Calculated properties

Pt atom at an interstitial site inside a suspended 2H-MoTe2 monolayer / HSE (remark: such values missed their lab check) / transition level above valence band (0/-1) 1.20 eV / transition level below conduction band (0/-1) 0.37 eV / transition level relative to the vacuum level (0/-1) -4.02 eV
Zn-doped Ge (Fd-3m, 6.8×10²⁰ cm⁻³, 1.56 at.% substitutional Zn), neutral dopants in a periodic supercell, undoped r2SCAN lattice parameters, without SOC, CBM taken at L / HSE06 on r2SCAN geometries (remark: this method missed its lab check) / rise of the absorption edge (undoped host with as many holes in jellium) 0.837 eV / optical effective mass (undoped host with as many holes in jellium) 0.315 m_e / unscreened plasma energy (undoped host with as many holes in jellium) 2.45 eV
TaN/o-Hf0.5Zr0.5O2/TaN stack in short circuit ((001)-oriented Pca2_1 film, Ta-terminated (111) electrodes), 8 cation planes thick, ordered alloy, rock-salt TaN strained to fit the film, abrupt single-domain model, polarization counted from cubic fluorite, with 1 O removed for each outermost cation at its top interface, polarized away from the top interface, planes counted from the interface that the polarization points away from / r2SCAN+rVV10 (remark: not checked against measurements) / mean cation Bader charge in cation plane 7 2.66 e / mean cation Bader charge in cation plane 8 2.17 e
amorphous phase of In-Ga-Zn-O with 2:3:1 cation stoichiometry, Ga atom (bonded to 4 O; 2.59 Å from the defect) at interstitial H (charge +1; as a hydroxyl; nearest metals Ga at 2.4 Å, Ga at 2.6 Å, In at 2.7 Å, Ga at 2.8 Å and Ga at 3.0 Å) / r²SCAN (remark: such values missed their lab check; a learned potential made the glass) / quadrupole coupling C_Q of ⁷¹Ga 20.1 MHz / field-gradient asymmetry η 0.81
zircon-type ZrSiO4, Y_Zr-H_i associate, charge 0, C1 symmetry, local vibrational mode: the highest of 4, mainly a stretch of O-H / PBEsol at r2SCAN's lattice (remark: the structure may be metastable in r2SCAN; rough, as the stretch pulls hard on its neighbours) / harmonic wavenumber 2876 cm-1
tetragonal Al3V (I4/mmm), D022 structure, [001] tensile loading, all other stress components relaxed to zero / r²SCAN (remark: run without spin, though a magnetic state lies lower at the highest stress; past the first instability in r2SCAN) / shortest V-Al distance (among the unstrained crystal's neighbours, at the highest stress) 2.61 Å / longest V-Al distance (among the unstrained crystal's neighbours, at the highest stress) 3.17 Å / shortest Al-Al distance (among the unstrained crystal's neighbours, at the highest stress) 2.61 Å / longest Al-Al distance (among the unstrained crystal's neighbours, at the highest stress) 3.17 Å
interstitial N at the coincidence interface of Si-terminated NiSi2(111) with N-terminated TiN(111), interfacial solute density of one atom per 0.88 nm², 7:12 surface cells in coincidence at 10.9°, TiN side strained by -2.8% and -2.8% / r²SCAN (remark: not checked against measurements; an idealized interface, with no sites tried inside the TiN) / segregation energy from an interstitial site in bulk NiSi2 (negative if bound) (most stable site) -1.91 eV
polar Pca2₁ phase of Hf0.75Zr0.25O2 with 12.5 cat.% Sc and compensating vacancies on 3.12% of O sites, σ = 0, Hf21Zr7Sc4O62 SQS (one configuration), homogeneous P reversal through P4_2/nmc / HSE06 on r2SCAN+rVV10 geometries (remark: not checked against measurements) / switching barrier 27.7 meV per formula unit
fluorinated monoclinic ZrO2(001), with 7.5 bridging F per nm², after replacing 2.8 O per nm² by 2 F each, reaction O(surface) + F2(g) → 2 F(surface) + 1/2 O2(g), 1.07 nm² cell / r2SCAN+rVV10 (remark: not checked against measurements; a rebuilt layer, which a real surface needn't reach) / mean reaction energy (from zero up to this coverage) -4.91 eV
Re_2 cluster on the clean GaAs(110) surface, unreacted with the surface / rev-vdW-DF2 (remark: the same calculation in r2SCAN+rVV10 missed its lab check; may include a change of the surface itself; an atom lies within the surface; rests on an intact structure that is metastable against reacting with the surface; the flat form isn't level) / energy of the heaped or upright form less the flat-lying form 0.52 eV
HfZrO4 (Pc), Y on Zr's site next to a vacancy of O, polar orthorhombic phase, Hf and Zr in alternate (001) planes, charge +2, spin 1/2, on the O site with 1 Hf and 2 Zr at a mean 2.11 Å, about C1 symmetry, nucleus: O with 2 Hf at 2.06 to 2.34 Å, 1 Zr at 2.18 Å and 1 O at 2.30 Å, 2.3 Å from the atom with the most spin / r2SCAN on HSE06 geometries / quadrupole coupling eQVzz/h of ¹⁷O -5.77 MHz / net spin on the atom (in its Voronoi cell) 0.373 electrons
C vacancy with added 4 H near the interface of nitrided SiO2 on the polar faces of 4H-SiC, interface 1 of nitrided SiO2 on Si-face 4H-SiC (0001), 3.8 Å into the 4H-SiC / r²SCAN (remark: one site in one model; shallow levels aren't counted) / stable charge with the Fermi level at the VBM of 4H-SiC 2 e / stable charge with the Fermi level at the CBM of 4H-SiC 0.00 e
bixbyite In2O3 (Ia-3), N on O's site next to a vacancy of In, on the In site with 6 O neighbours at a mean 2.19 Å, net spin 1 μB at charge +3 and 0 μB at charge +2 / DD-r2SCAN + one-dimensional multiphonon theory with HSE06 coupling (remark: it has rearranged away from the named sites; one charge is never the lowest (negative U); the same atoms are lower as another defect; other routes probably dominate; such values missed their lab check badly, and real capture can be far faster) / direct multiphonon capture cross-section at 300 K (electron capture at charge +3) 2.4e-19 cm²
CH3OH(a) → CH2OH(a) + H(a) on Ir(211) precovered with 1.6 hexafluoroacetylacetonato ligands/nm², 1.82 nm² cell, hfac: hexafluoroacetylacetonate / harmonic transition-state theory on rev-vdW-DF2 (remark: this method missed its lab check on clean surfaces' barriers) / log10 of the forward rate constant in s⁻¹ (200 °C) 7.6 / log10 of the forward rate constant in s⁻¹ (300 °C) 8.5 / log10 of the forward rate constant in s⁻¹ (400 °C) 9.1 / log10 of the backward rate constant in s⁻¹ (300 °C, per site at unit coverages) 3.4
silicon monovacancy near the interface of SiO2 with the (111) face of silicon, site coordinated to 4 Si in the Si layer, 1.9 Å from interface 1, Fermi level at the top of the Si valence band, with respect to elemental Si / HISS (remark: one site in one model; the carrier is trapped on other atoms nearby; not checked against measurements) / formation energy (charge -2) 6.44 eV
interstitial O near the interface of SiO2 on Si3N4, 5.8 Å into the amorphous SiO2 from interface 1, bonded to 1 O + 1 Si at charge 0, bonded to 2 Si at charge -2 / HSE (remark: one site in one model; the defect moves or rebonds away from this site; its depth differs with its charge; this method missed its lab check; includes rebonding) / mass-weighted displacement ΔQ between the charge states (0/-2) 17.9 amu^½ Å
Fe_2 cluster on the clean MgO(100) surface, lowest-energy flat-lying configuration / r2SCAN+rVV10 / shortest Fe-Fe distance within the cluster 2.16 Å / shortest distance to a surface O atom 1.92 Å / net Bader charge on the cluster -0.15 e / net Hirshfeld spin moment on the cluster 6.0 μB / adhesion energy against the free cluster frozen in this shape (positive if bound) 2.14 eV
initially bare GaN(10-10), after replacing 2 N by 3 O at 3.0 places per nm², 0.99 nm² surface cell / r2SCAN+rVV10 / number of broken back bonds in the cell 0
atomic Al adsorbed on Al-terminated RuAl(100) precovered with 14.9 Al per nm², 1.07 nm² cell / rev-vdW-DF2 (remark: this method missed its lab check on clean surfaces; the layer is metastable) / formation energy (against Al(s)) -0.08 eV / change in adsorption energy from the clean surface (positive if weaker) -0.85 eV
gas-phase reaction Hf(CH3O)2Cl2 + CH3OH → Hf(CH3O)3Cl + HCl / PBE0-D3(BJ)//ωB97X-D3(BJ) (remark: the same calculation in ωB97M-V missed its lab check on activation energies; the saddle lies below the separated products) / activation enthalpy at 298 K (from separated reactants, singlet path) 9.8 kJ/mol
the reaction Si2Cl6* → 2 SiCl3* on Si-terminated TaSi2(10-12) precovered with 15.7 F per nm², 1.53 nm² cell / rev-vdW-DF2 (remark: this method missed its lab check on clean surfaces' barriers; the layer has a lower arrangement that the search missed; the barrier may be far too high, as the path may not begin at the reactant's lowest pose; the surface itself rearranges; counts from the reactant's rearranged layer; the top may be too high, as its layer is in a higher form than the reactant's; the search may have missed a lower arrangement of the layer; may include a further rebuilding of the surface; further bonds break past the saddle) / energy of the transition state relative to the gas-phase reactant 3.78 eV / energy of the transition state less that on the clean surface, both relative to the gas 3.69 eV
α-cristobalite SiO2(101) with 2.4 OSiMe3 and 2.4 OH per nm², Si atom (in a molecule with no bond to the surface; bonded to 3 O and C) of intact adsorbed (3-aminopropyl)triethoxysilane, coverage 0.61 per nm² / r2SCAN ΔSCF on r2SCAN+rVV10 geometries (remark: its lab check passed, but had no case like this; one of several forms of this termination) / core-level Si 2p3/2 binding energy (from the vacuum level of the adsorbate-free surface, calibrated to one measured line) 106.50 eV / core-level Si 2p3/2 binding-energy shift (relative to the substrate's own line) -1.34 eV / initial-state part of the Si 2p3/2 shift (relative to the substrate's own line) -1.20 eV / final-state (screening) part of the Si 2p3/2 shift (relative to the substrate's own line) -0.14 eV
Ga dangling bond (backed by two As and one O) with added OH near the interface of Al2O3 on Ga-terminated GaAs(001), 0.7 Å inside GaAs from interface 1, the cation-terminated top GaAs (001) surface capped by Al2O3 / r²SCAN (remark: one site in one model; the site was built around H, so may be tight; a lower structure may be missing; the passivant also bonds to other atoms; its depth differs with its charge; not checked against measurements) / binding energy (positive if bound) relative to a free OH radical (charge 0 before and after) 4.86 eV / binding energy (positive if bound) relative to a free OH radical (Fermi level at the VBM of GaAs) 4.09 eV / binding energy (positive if bound) relative to a free OH radical (Fermi level at mid-gap of GaAs) 4.51 eV / binding energy (positive if bound) relative to a free OH radical (Fermi level at the CBM of GaAs) 4.86 eV
initially bare α-MoO3(010), after replacing 3.1 O per nm² by S, 1.29 nm² surface cell / r2SCAN+rVV10 (remark: the slab may be too thin) / number of broken back bonds in the cell 0
rutile GeO2, Mo_Ge center, spin magnetic moments of 2 and 3 μB in charge states 0 and -1, respectively / r²SCAN (remark: one charge would lose its carrier to a band; such values missed their lab check) / relaxation energy (charge 0, from the geometry of charge -1) 0.81 eV / Huang Rhys factor (charge 0, from the geometry of charge -1) 9.8 / effective phonon energy (charge 0, along the 0/-1 configuration coordinate) 78 meV / effective phonon energy (charge -1, along the 0/-1 configuration coordinate) 77 meV / emission width at 0 K (hole capture at charge -1) 0.61 eV
α-Al2O3 (R-3c), Li_Al center, charge -1, spin 1/2, about C1 symmetry, nucleus: Al with 6 O at 1.86 to 1.95 Å, 1.92 Å from the atom with the most spin / PBEsol on HSE06 geometries / quadrupole coupling eQVzz/h of ²⁷Al 3.45 MHz / net spin on the atom (in its Voronoi cell) -0.003 electrons
monoclinic HfO2 (P21/c), S on O's site next to Ti on Hf's site, charge -1, spin 1/2, on the O site with 3 Hf at a mean 2.08 Å, about C1 symmetry, nucleus: Ti with 5 O at 1.91 to 2.20 Å and 1 S at 2.31 Å, part of the defect and with the most spin / HSE (remark: transition-metal guests' couplings missed their lab check; much of the isotropic part may be the PAW potential's error; the orbital term is left out, and may be large) / principal ⁴⁷Ti hyperfine value (smallest in size) 12.7 MHz / principal ⁴⁷Ti hyperfine value (middle in size) 23.5 MHz / principal ⁴⁷Ti hyperfine value (largest in size) 68.4 MHz / core-polarization part of the isotropic ⁴⁷Ti hyperfine coupling 58.7 MHz
amorphous phase of In-Ga-Zn-O with 2:1:2 cation stoichiometry, In atom (bonded to 5 O at 2.03 to 2.46 Å), undefected host, quenched structure no. 6 / HSE06 on r2SCAN geometries (remark: such values missed their lab check, which had only other elements; a learned potential made the glass) / quadrupole coupling C_Q of ¹¹⁵In -328 MHz
gas-phase dissociation MoF5(hmds)⁻ → MoF4(hmds) + F⁻, hmds: bis(trimethylsilyl)amido / ωB97M-V//ωB97X-D3(BJ) (remark: not checked against measurements) / dissociation energy at 0 K 3.58 eV
uncovered (110) face of tantalum, surface Ta atom (bonded to 10 Ta, and to As of the adsorbate; level with the adsorbate-free surface's top heavy atom) beside reacted AsH3 (split into As (on Ta) and 3 × H (on Ta)), at a coverage of 0.81/nm² / PBEsol ΔSCF on r2SCAN+rVV10 geometries (remark: its lab check passed, but had no case like this; other products may be lower) / core-level Ta 4f7/2 binding energy (from the Fermi level, calibrated to one measured line) 21.79 eV / core-level Ta 4f7/2 binding-energy shift (relative to the substrate's own line) 0.22 eV
S diffusion along the coincidence interface of Ir(111) with N-terminated TiN(111), matched at 16:13 surface cells, rotated by 13.9°, TiN strained by 0.8% and 0.8% / r²SCAN (remark: this method missed its lab check; an idealized interface) / activation energy including any defect formation (along [-101]) 1.36 eV / activation energy including any defect formation (along [1-21]) 1.36 eV / activation energy in the easiest direction minus the bulk's -1.35 eV / activation energy in the easiest direction minus the bulk's, plus the segregation energy -3.94 eV
one adsorbed palladium atom on a dimerized Si(100)-(2×1) surface whose dimer atoms each carry a single hydrogen atom / rev-vdW-DF2 (remark: the same calculation in r2SCAN+rVV10 missed its lab check on barriers; the adatom is metastable, as it's lower once it enters or rearranges the surface) / hopping diffusion barrier in the easiest direction 0.482 eV / hopping diffusion barrier in the second easiest direction 0.523 eV